WMoCr [P3m1], neutral Cr vacancy (next to 3 Cr, 5 Mo and 6 W), 36-atom cell, from the pure elements by DFT-r2SCAN => formation energy 2.77 eV
Ti3Pd4Al [Pmma, no. 51], neutral missing Ti atom (v(Ti)) (site 3 of 3), relative to the pure elements, supercell of 32 atoms by AM05 (remark: doubtful: it includes the strain energy of another functional's geometry) => formation energy 1.69 eV
IrAu2Zn5 [C2/m, no. 12], neutral antisite Ir on the Zn sublattice (Ir(Zn)) (next to 4 Ir and 8 Zn), relative to the pure elements, supercell of 32 atoms by DFT-PBEsol => formation energy -0.11 eV
PdNb2S2Se4 [C2/m, no. 12], neutral antisite S on the Se sublattice (S(Se)) (next to 2 Nb and 1 Pd), relative to the pure elements, supercell of 27 atoms by TM (remark: doubtful: it includes the strain energy of another functional's geometry) => formation energy -0.19 eV
Zr2Mo3Si4 [P2_1/c, no. 14], neutral Ar interstitial (Ar(i)), relative to the pure elements, supercell of 36 atoms by DFT-HSE06 (remark: doubtful: it includes the strain energy of another functional's geometry) => formation energy 10.25 eV
Mg3Sc4Cu [P4/mmm], neutral Mg vacancy (12-fold site), 32-atom cell, from the pure elements by DFT-r2SCAN => formation energy 1.92 eV
Ba3Sc2WO9 [P-3m1, no. 164], neutral Sc self-interstitial (Sc(i)), relative to the pure elements, supercell of 30 atoms by DFT (LDA) (remark: doubtful: it includes the strain energy of another functional's geometry) => formation energy 2.29 eV
MoSi5C6 [P3m1], neutral Si vacancy (site 4 of 5), 48-atom cell, from the pure elements by DFT-r2SCAN => formation energy 6.85 eV
Pt5SSe8Te [P3m1, no. 156], neutral antisite Se on the Pt sublattice (Se(Pt)) (site 1 of 5), relative to the pure elements, supercell of 45 atoms by r2SCAN+rVV10 => formation energy 1.91 eV
Zr8C3N4 [C2/m, no. 12], neutral antisite C on the N sublattice (C(N)) (site 3 of 3), relative to the pure elements, supercell of 30 atoms by DFT-HSE06 (remark: doubtful: it includes the strain energy of another functional's geometry) => formation energy 1.57 eV
W2CrTeO12 [P1], neutral O interstitial, 32-atom cell, from the pure elements by r2SCAN+rVV10 (remark: doubtful: it includes the strain energy of another functional's geometry) => formation energy 1.61 eV
Ba3Pd2Ag7 [C2/m, no. 12], neutral missing Pd atom (v(Pd)), relative to the pure elements, supercell of 36 atoms by DFT-PBEsol => formation energy 0.84 eV